Computed values

## H6K2Pd in Fm-3m, #225
M11-L results
remark: doubtful
hole mass (harmonic mean over directions): 2.198 m_e

## CSiSn in Cm, #8, on the lattice of GeSiC
r²SCAN results
mean distance to the nearest neighbour: 1.827 Å
mean distance from the Sn site to its first shell of neighbours: 2.132 Å

## CuIn3Sc3Si2 in P-62m, #189
PBEsol results
energy of formation: -0.47 eV per atom

## Ti3ZnN2 in P63/mmc
HSE06 results
energy of formation: -1.35 eV per atom

## S3Se2TeZn6 in P-4m2, #115
Stillinger-Weber (force field) results
elastic constant C44: 42.07 GPa
Poisson's ratio (Hill average): 0.326
longitudinal speed of sound in a polycrystal: 5.348 km/s
transverse speed of sound in a polycrystal: 2.720 km/s
elastic Debye temperature: 321.4 K

## Ga2S2Te2Zn in C2, #5
HISS results
remark: doubtful
hole mass (harmonic mean over directions): 0.308 m_e

## ordered Sc2As0.5Sb0.5Bi in P2/m, #10
rev-vdW-DF2 results
density of states within about 0.2 eV of the Fermi level: 0.206 states/eV per atom

## Br4I2K2Te in I4/m, #87
r²SCAN+rVV10 results
theoretical smallest direct gap: 2.297 eV